[optB88-vdW] Co2 Cu1 Hf4 in R-3m, -1.2% uniaxial strain along [0001]: density of states within about 0.2 eV of the Fermi level = 1.038 states/eV per atom